{"formula": "MgZr₃Al", "sg": "Cmcm", "xc": "r2SCAN meta-GGA", "N_4d(EF) of Zr in states/(eV·Zr atom)": 0.92, "N_3p(EF) of Al in states/(eV·Al atom)": 0.33}